Simulation summary

r2SCAN on r2SCAN+rVV10 geometries gives a surface Al atom (bonded to 3 N, and to Cl of the adsorbate; 1.7 Å below the adsorbate-free surface's top heavy atom) beside intact adsorbed HCl on AlN(0001) with a 3:4 ratio of adsorbed F to top-layer Al (coverage 1.00 per nm²) (remark: the slab has an unscreened polarization field; at best metastable, as a reacted form is lower; a bond of the surface opens) a Bader atomic charge q(Al) in the electronic ground state of 2.40 e and a Bader charge on Al in the core-hole state, including the charge of the hole of 2.63 e. r2SCAN on r2SCAN+rVV10 geometries predicts that a surface Al atom (bonded to 3 O, and to Cl of the adsorbate; 0.4 Å above the adsorbate-free surface's top heavy atom; one of 3 alike) beside intact adsorbed GaCl3 on bare alpha-Al$_{2}$O$_{3}$ (0001) (coverage 0.73 per nm²) has a Bader atomic charge q(Al) in the electronic ground state of 2.46 e and a Bader charge on Al in the core-hole state, including the charge of the hole of 2.88 e.